DFT results

With DFT (PBEsol), we obtain for titanium diffusing along a symmetric Σ3 (111)[1-10] tilt grain boundary in BCC tungsten (remark: the same calculation in r2SCAN missed its lab check) an energy of the segregated solute minus that at its most stable site in bulk W of 0.18 eV.